PBE0-D3(BJ) on r²SCAN+rVV10 geometries predicts that one Ne atom in a-GeSe₂ (lowest-energy interstitial site of one cell, centre 3.33 Å from the nearest pristine host atom, shortest contact with the host Ne···Se 3.34 Å) (remark: not checked against measurements; a learned potential made the glass) has an incorporation energy E_inc (free-gas reference, negative means bound) of -0.06 eV. PBEsol on r²SCAN geometries gives Be_Nb in NbAl₃ intermetallic [I4/mmm, no. 139] (remark: not checked against measurements) a heat of solution of beryllium (references: bulk Be and bulk Nb) of 3.57 eV. PBEsol on r²SCAN geometries predicts that an added Ir atom in a-Sc₂O₃ (q = +3 e, Fermi level in mid-gap, arithmetic mean over the global-minimum sites of the cells) (remark: not checked against measurements; a learned potential made the glass) has a heat of solution relative to bulk Ir of 3.48 eV and a solution energy with a gas-phase Ir atom as reference of -4.89 eV. RPBE on rescaled r²SCAN geometries predicts that Sᵢ in IrO₂ (iridium oxide) [P4₂/mnm, no. 136] (ground-state configuration, S kicks out O and occupies its site, 1 O neighbours, host O off lattice sites, S supplied by H₂S with H₂ evolved) (remark: not checked against measurements) has a solution energy without ZPE correction of 4.64 eV and an E_sol incl. r2SCAN ZPE of 4.61 eV. DD-PBE0 on r²SCAN geometries gives an added Co atom in a-Ge₂As₃Se₅ (q = +1 e, Fermi level in mid-gap, arithmetic mean over the global-minimum sites of the cells) (remark: not checked against measurements; a learned potential made the glass; the guest binds to a flaw of the glass in some cells) a solution energy with a gas-phase Co atom as reference of -3.97 eV. r²SCAN predicts that Au on N's site in TiTaN2 [I41/amd] (an ordered alloy) (remark: not checked against measurements) has a heat of solution of gold (references: bulk Au, N₂) of 7.52 eV. PBEsol on rescaled r²SCAN geometries gives Br trapped at a vacancy of Si in RuSi [Pm-3m] (Br next to 8 Ru and 6 Si, including the vacancy's formation, Br taken from HBr with release of H2, removed Si referred to the pure element) (remark: not checked against measurements) a solution energy without ZPE correction of 5.25 eV and an E_sol incl. r2SCAN ZPE of 5.25 eV. PBEsol on r²SCAN geometries predicts that an added Al atom in a-As₂Se₃ (q = +1 e, Fermi level in mid-gap, arithmetic mean over the global-minimum sites of the cells) (remark: not checked against measurements; a learned potential made the glass; the guest binds to a flaw of the glass in some cells) has a heat of solution relative to bulk Al of -1.51 eV and a solution energy with a gas-phase Al atom as reference of -5.32 eV. DD-PBE0 on r²SCAN geometries predicts that an added In atom in a-HfO₂ (q = +1 e, Fermi level in mid-gap, arithmetic mean over the global-minimum sites of the cells) (remark: not checked against measurements; a learned potential made the glass) has a solution energy with a gas-phase In atom as reference of -1.08 eV. RPBE on r²SCAN geometries predicts that Nb on Ta's site in TaC [Fm-3m] (rich limits set by the pure elements or spontaneous vacancies, ignoring other compounds) (remark: not checked against measurements) has a heat of solution of bulk niobium at the Ta-rich limit of -0.84 eV and a heat of solution of bulk niobium at the C-rich limit of -1.26 eV. RPBE on r²SCAN geometries predicts that Ga_Ti in TiSi (titanium silicide) [Pnma, no. 62] (chemical potentials bounded by the elemental phases or spontaneous vacancy formation, competing compounds not considered) (remark: not checked against measurements) has a heat of solution of bulk gallium at the Ti-rich limit of 3.50 eV and a heat of solution of bulk gallium at the Si-rich limit of 2.02 eV. RPBE on r²SCAN geometries gives Ti_Au in AuAl₂ intermetallic [Fm3̄m, no. 225] (remark: not checked against measurements) a heat of solution of titanium (references: bulk Ti and bulk Au) of 3.28 eV.